DFT results

- As dangling bond (backed by one Al, one Ga and one In) with added OH near the interface of Al2O3 on As-terminated In0.5Ga0.5As(001), at a depth of 1.1 Å in In$_{0.5}$Ga$_{0.5}$As, measured from interface 1 between its upper As-terminated (001) face and Al$_{2}$O$_{3}$: HSE06 (remark: one site in one model; the site was built around H, so may be tight; a lower structure may be missing; the passivant doesn't stay bonded at the defect; the defect moves or rebonds away from this site; not checked against measurements) binding energy (positive if bound) relative to a free OH radical (charge 0 before and after) 4.07 eV, binding energy (positive if bound) relative to a free OH radical (Fermi level at the VBM of In0.5Ga0.5As) 3.51 eV, binding energy (positive if bound) relative to a free OH radical (Fermi level at mid-gap of In0.5Ga0.5As) 3.77 eV, binding energy (positive if bound) relative to a free OH radical (Fermi level at the CBM of In0.5Ga0.5As) 4.03 eV